First-principles data

Mo(111) with adsorbed CHCCHCHCCH was studied in rev-vdW-DF2, where its minimum adsorbate–surface C–Mo distance equals 2.22 Å and its d_max(C-C) within the adsorbate equals 1.48 Å.